First-principles data

At the r2SCAN+rVV10 level, PtTe5 [C2/m] shows a heat of formation of -0.15 eV per atom.

According to r²SCAN, Ag2AuGa [Pnma] has a heat of formation of -0.07 eV per atom.

At the r²SCAN level, Ru6Ga5Ge [Cmmm] shows a heat of formation of -0.32 eV per atom.

According to r²SCAN, FeCoPt [P63/mmc] has a heat of formation of -0.18 eV per atom.

According to r2SCAN+rVV10, CsTl2Br2Cl [I4/mmm] has a heat of formation of -1.37 eV per atom.

At the r²SCAN level, Cd2P2O7·2H2O [P-1] shows a heat of formation of -1.75 eV per atom.

At the r²SCAN level, CaRh5P2 [Immm] shows a heat of formation of -0.79 eV per atom.

At the r²SCAN level, La2Rh3AgGe4 [P-4m2] shows a heat of formation of -0.79 eV per atom.